formula & space group & system & method & result \\
\hline
HfTiSSe$_{2}$Te & Pm, monoclinic & +4.5% shear, axes [001] and [010] & rev-vdW-DF2 & shear stress 1.750 GPa \\
rock salt gallium antimonide & - & - & SG4 & density of states within about 0.2 eV of the Fermi level 0.528 states/eV per atom; mean Fermi velocity 11.99 10⁵ m/s \\